First-principles data

| Crystal | Space group | System | Method | Density of states within about 0.2 eV of the Fermi level [states/eV per atom] |
|---|---|---|---|---|
| IrTi2Si3 | P4/mmm, No. 123 | on the lattice of Ru2IrSi3 | HSEsol | 0.663 |
| AlB3As4 | R3m, No. 160 | on the lattice of AlB3P4 | DFT-r2SCAN | 0.091 |
| Mg4IrPdLa2 | Amm2, No. 38 | on the lattice of La2PdIrIn4 | HSE12+SOC | 0.513 |
| Al4NAs3 | Pmm2, No. 25 | - | DFT-HSE06 | 0.011 |